amorphous In-Ga-Zn oxide (In:Ga:Zn = 1:1:2), O atom (bonded to 1 In and 2 Ga; 2.73 Å from the defect) at an O vacancy holding one H (charge +1; as H on metal; the missing O was bonded to 1 In, 1 Ga and 2 Zn; nearest metals Zn at 1.9 Å, Ga at 1.9 Å, In at 2.2 Å, Zn at 2.4 Å and In at 3.4 Å)
functional: r2SCAN
remark: not checked against measurements; a learned potential made the glass; without the cell's charged background, about 0.2 eV higher per unit of positive charge; with the core hole its sign may differ
initial-state O 1s binding energy relative to the average for oxygen in the defect-free film: 0.63 eV
defect-induced initial-state shift in the O 1s binding energy of the same atom: 0.29 eV